formula & case & method & remark & min. principal electrode strain for lattice matching to the film (tensile > 0) [%] & higher principal misfit strain in the electrode fitted to the film (+ tensile, − compressive) [%] \\
\hline
WSi2(110)/w-GaN(0001)/WSi2(110) heterostructure under short-circuit boundary conditions & 8 cation planes thick, tetragonal WSi2 strained to fit the film, abrupt single-domain model & r2SCAN+rVV10 & not checked against measurements & 5.3 & 6.1 \\
slab of Pca2_1 Hf0.5Zr0.5O2(111) in contact on both sides with the (111) surface of short-circuited rhodium electrodes & 4 cation planes thick, ordered alloy, fcc Rh strained to fit the film, abrupt single-domain model, polarization counted from cubic fluorite & r2SCAN+rVV10 & not checked against measurements & 0.5 & 3.2 \\